First-principles data

Ti-Rh compound TiRh2 in Pnma, No. 62 by r2SCAN -> G 82 GPa, Young modulus 219 GPa
W-Ni-Ru compound W15NiRu48 in Fmm2, No. 42 by r2SCAN -> G 171 GPa, Young modulus 438 GPa
Sr-Fe compound SrFe31 in Fm-3m, No. 225 by r2SCAN -> G 42 GPa, Young modulus 115 GPa
tetragonal silicon(IV) sulfide by r²SCAN+rVV10 -> G 23 GPa, Young modulus 56 GPa
wurtzite-kesterite CZSiS by r²SCAN+rVV10 -> G 38 GPa, Young modulus 101 GPa
Hg7Cd8PtTe8S8 in P1, No. 1 by r²SCAN+rVV10 -> G 12 GPa, Young modulus 32 GPa
Ca3InV4(PO4)8 in Cm, No. 8 by r²SCAN+U -> G 58 GPa, Young modulus 144 GPa
Fe-Co-Al compound FeCo3Al2 in P-3m1, No. 164 by r2SCAN -> G 117 GPa, Young modulus 293 GPa
Mg-Au-In compound MgAuIn in F-43m, No. 216 by r²SCAN+rVV10 -> G 24 GPa, Young modulus 65 GPa
Heusler Ni2NbGa by PBEsol -> G 44 GPa, Young modulus 124 GPa
barium indium germanide Ba2In7Ge in P-4m2, No. 115 by r2SCAN -> G 17 GPa, Young modulus 45 GPa
Ag2ZnSiS4 in Pc, No. 7 by r²SCAN+rVV10 -> G 19 GPa, Young modulus 53 GPa
hafnium titanium tin oxide Hf3TiSn4O12 in Pm, No. 6 by r2SCAN -> G 53 GPa, Young modulus 138 GPa
scandium antimonide ScSb2 in I4/mcm, No. 140 by r2SCAN -> G 21 GPa, Young modulus 57 GPa
thallium hafnium oxide Tl2HfO3 in P2_1/m, No. 11 by r²SCAN+rVV10 -> G 16 GPa, Young modulus 43 GPa
lanthanum gold silicide La2AuSi3 in Fmmm, No. 69 by r2SCAN -> G 63 GPa, Young modulus 156 GPa